Calculated properties

With r²SCAN, we obtain for ZnCd$_{3}$Se$_{2}$Te$_{2}$ [No. 8] (-2% [001] uniaxial strain) a calculated E$_{g}$^dir of 1.027 eV.
With PBE+D3(BJ), we obtain for TaMoS4 [P-6m2] (-1% biaxial strain in the (0001) plane) a unit-cell edge length a of 3.196 angstrom, a c lattice constant of 12.04 angstrom, a mass density of 6.318 g/cc, an average nearest-neighbour interatomic distance of 2.426 angstrom, a minimum distance from Mo to its nearest neighbors of 2.408 angstrom and a largest Mo–ligand distance in the first coordination shell of 2.408 angstrom.